Q: What does r2SCAN give for InPt₄Sc₃ in Pmma?
A: The reflectance dip wavelength is 440 nm and the reflectivity at the bottom of the spectral dip is 27 %.

Q: What does r2SCAN give for Ti3Rh2Zn in P4/mmm?
A: The reflectance dip wavelength is 470 nm and the reflectivity at the bottom of the spectral dip is 41 %.

Q: What does r2SCAN give for Mg5Rh2Pd in Pbam?
A: The reflectance dip wavelength is 650 nm and the reflectivity at the bottom of the spectral dip is 51 %.

Task: estimate the r2SCAN result for ordered SrAg₂Sn₁.₅Ge₀.₅ in P4̄m2.
Answer: reflectance dip wavelength 490 nm and reflectivity at the bottom of the spectral dip 33 %

Task: estimate the r2SCAN result for Rh₄Ti₃Sc in P4/mmm.
Answer: reflectance dip wavelength 520 nm and reflectivity at the bottom of the spectral dip 43 %

Q: What does r2SCAN give for Zn₅Ni₄Nb in P4/mmm?
A: The reflectance dip wavelength is 490 nm and the reflectivity at the bottom of the spectral dip is 43 %.

Q: What does r2SCAN give for IrRu₂W in Ama2?
A: The reflectance dip wavelength is 670 nm and the reflectivity at the bottom of the spectral dip is 59 %.

Q: What does r2SCAN give for RhMnTiHf in P4mm?
A: The reflectance dip wavelength is 620 nm and the reflectivity at the bottom of the spectral dip is 52 %.